DFT results

| Compound | Symmetry | System | Theory | Remark | Result | expt. |
|---|---|---|---|---|---|---|
| Pt2Pd3Ge2Si3 | P3m1 | - | TPSS | doubtful: it includes the strain energy of another functional's geometry | formation energy -0.16 eV per atom | - |
| zinc-blende InP | - | (001) biaxial strain, ε = -2% | WC | - | hole mass (harmonic mean over directions) 0.074 m_e | unstrained InP (F-43m): hole mass = 0.64 m_e |
| Mo2Ni | Fm-3m | - | r²SCAN | doubtful | mean Fermi velocity 3.649 10⁵ m/s | - |
| ZrHf5C6 | C2/m | - | PBEsol | - | density of states within about 0.4 eV of the Fermi level 0.149 states/eV per atom | - |
| As2Os2O7 | Fd-3m | - | r²SCAN | - | formation energy -0.86 eV per atom | - |
| TiNi4Al | F-43m | - | MACE-MPA-0 (machine-learned potential) | - | formation energy -0.41 eV per atom | - |
| InGaAlN3 | Cm | (010) biaxial strain, ε = +1.2% | PET-OMat-S (machine-learned potential) | - | energy relative to the unstrained cell 3.785 meV/atom; mean in-plane stress, positive in tension 3.858 GPa | - |
| InAlN2 | P3m1 | -0.5% biaxial strain in the (0001) plane | LAK | - | calculated smallest direct gap 1.607 eV | Al0.5In0.5N (alloy, wurtzite, P63mc): optical gap = 2.56 eV (film, sputtered on sapphire, degenerate n-type 10^20-10^21 cm-3, Burstein-Moss shifted) |
| Mg5ZnO6 | Cmmm | at 12 GPa | HSE06@PBE | - | calculated band gap 5.21 eV | - |
| In2SeS | R3m | - | PET-OMAD-S+D3(BJ) (machine-learned potential) | - | formation energy -0.50 eV per atom | - |
| PtNiGe | Pmn2_1 | - | PET-OMat-S (machine-learned potential) | - | shear modulus (Hill average) 25.24 GPa; Young's modulus (Hill average) 71.75 GPa; Poisson's ratio (Hill average) 0.421; longitudinal speed of sound in a polycrystal 3.846 km/s; transverse speed of sound in a polycrystal 1.418 km/s; elastic Debye temperature 197.1 K | - |
| Pb2FeBiO6 | Fm-3m | - | TPSS | not the ground state; doubtful: the k-mesh, or the interpolation on it, may be too coarse | net magnetic moment 0.29 μB per atom | - |